Simulation summary

Formula & Symmetry & Case & Theory & Remark & Result \\
\hline
Ru2Si & P-62m & on the lattice of Co2Si & PBEsol & without LO-TO splitting & ω$_{max}$(Γ) 662 1/cm \\
Sc4IrZn3 & P4/mmm & - & HSE06 & - & formation enthalpy -0.63 eV per atom \\
Be$_2$CdS$_5$Zn$_2$ & R3m & (11$\bar{2}$0)-plane biaxial strain: +3%, cell clamped out of plane & HSE06 & - & minimum optical phonon frequency ω$_{min}$ at the Γ point (imaginary modes negative) 45.95 1/cm \\
omega-niobium & - & -1.5% strain applied along the [1$\bar{1}$00] axis & r²SCAN+rVV10 & - & density of states N(E) averaged over approximately E$_F$ ± 0.2 eV 0.958 states/eV per atom; average v$_F$ 4.600 10⁵ m/s; elastic strain energy 2.758 meV per atom; uniaxial stress (+ tensile, − compressive) -2.968 GPa \\